DFT results

Pnma Mg2SiO4(100) on C2/m Ga2O3(100) | r²SCAN+rVV10 | work of separation W_sep 1.19 J/m2 | shortest interatomic distance across the interface 1.95 Å | potential step due to the interface dipole -1.62 eV